Calculated properties

trigonal silicon dioxide (P3121) (α-quartz phase, sheared on the (01-11) plane in the [-12-1-3] direction, remaining stresses relaxed to zero) was studied in RPBE (remark: the same calculation in r2SCAN missed its lab check; another distortion may set in much earlier; the indices depend on the axes' setting, which may be turned 180° about c from the usual one; the crystal gives way abruptly), where its ideal shear strength (first maximum of the true stress) equals 12.0 GPa. A Hf atom (in ClHHfO; bonded to O and Cl, and to 2 O of the surface) of the adsorbed product of the step (O)2HfCl2* + H2O → (O)2HfCl(OH)* + HCl (earlier: HfCl4 binds at O-H and loses Cl as HCl, then the grafted group loses Cl as HCl to another O-H) on hydroxylated m-HfO2(-111) with terminal and bridging OH coverages of 2.3 and 2.3 nm⁻² (θ = 0.76 nm⁻²) was studied in PBEsol ΔSCF on r2SCAN+rVV10 geometries (remark: not checked against measurements; the product may have lower forms; less sure for a transition metal in a compound), where its EB(Hf 4f7/2) − EB(Hf 4f7/2 of Hf bonded to 4 Cl in gas-phase HfCl4) equals -2.48 eV.